formula, symmetry, theory, density of states within about 0.2 eV of the Fermi level [states/eV per atom], mean Fermi velocity [10⁵ m/s], Drude plasma energy (mean over directions) [eV], Drude plasma energy (in the basal plane) [eV], Drude plasma energy (along c) [eV], "resistivity times mean free path, ρλ (mean over directions) [10⁻¹⁶ Ω m²]"
TaNbWMo, P4mm, r²SCAN, 0.639, 6.927, 7.806, 7.855, 7.708, 7.207